CaZrGeO<sub>5</sub> (P-1, #2) was studied in r2SCAN+U, scaled to measurement, where its Mn²⁺ luminescence energy from r2SCAN+U equals 2.00 eV.
Within r2SCAN+U, scaled to measurement, langasite-type Ca<sub>3</sub>Ga<sub>3</sub>NbSi<sub>2</sub>O<sub>14</sub> is found to have a Mn²⁺ luminescence energy from r2SCAN+U of 2.10 eV.
Within r2SCAN+U, scaled to measurement, CaSnF<sub>6</sub> (R-3, #148) (ion: Mn2+) is found to have a Mn²⁺ luminescence energy from r2SCAN+U of 2.362 eV.
ordered MgSe<sub>0.8</sub>S<sub>0.2</sub> (Immm, #71) was studied in r2SCAN+U, scaled to measurement, where its Mn²⁺ luminescence energy from r2SCAN+U equals 1.93 eV.